- TiNbSi2 (titanium niobium silicide) (Cmmm), -2.4% (001) biaxial strain: DFT-PBEsol longest distance from Si to its first shell of neighbours 2.950 Å, strain normal to the (001) plane 2.574 %
- ScIn3B3 (scandium indium boride) (R3m): DFT-PBEsol volume 20.3 Å³/atom
- ZrHfO4 (zirconium hafnium oxide) (P21/m): DFT-PBEsol mean distance from the Hf site to its 5 nearest neighbours 2.083 Å
- Nb3Ta3C2N4 (Cm), P = 5 GPa: DFT-PBE density of states within about 0.4 eV of the Fermi level 0.330 states/eV per atom
- Ir3PtSiGe3 (Pm): DFT-PBE mean distance from the Ir site to its 10 nearest neighbours 2.718 Å
- Y4InN5 (yttrium indium nitride) (R-3m): PET-OMat-S (machine-learned potential) formation energy -1.39 eV/atom
- Mg5ZnSe6 (magnesium zinc selenide) (Cmmm): DFT-r2SCAN (remark: doubtful) mean electron effective mass 0.27 m_e
- W2NbGe3Si3 (I4mm), +2% (100) biaxial strain: DFT-r2SCAN lattice constant c 24.84 Å, density 9.408 g/cm³, mean distance to the nearest neighbour 2.674 Å, shortest distance from W to its first shell of neighbours 2.659 Å, longest distance from W to its first shell of neighbours 2.821 Å, strain normal to the (100) plane -1.512 %